DFT results

With r²SCAN, we obtain for Ca4P6N12Te [I-43m, No. 217] (metal: Al, role: anode) a mean discharge potential against aluminum with a lower cut-off of 0.05 V of 0.65 V, a capacity for aluminum uptake on discharge to 0.05 V of 2004 mAh/g and a volume change on Al uptake down to 0.05 V of 77 %.